{"compound": "a-Si3N4 surface bearing 4.3 NH2 groups and 4.3 NH groups per nm²", "system": "MoCl5 adsorbed on a full inhibitor layer of acetylacetone (enol) (bound by Hacac + NH2* → C5H7O2* + NH3; 3.4 per nm²), less one molecule per cell,, supercell area of 1.16 nm²", "method": "r²SCAN+rVV10", "remark": "one patch of a glass that a learned potential made; the slab has a lower form", "shortest Mo–O distance between the molecule and an inhibitor (Mo in the molecule, O in the inhibitor) [angstrom]": 2.02, "height of the precursor Mo atom above the topmost heavy atom of the undisturbed layer [angstrom]": 1.2, "net QTAIM (Bader) charge of the adsorbed species [e]": -0.25}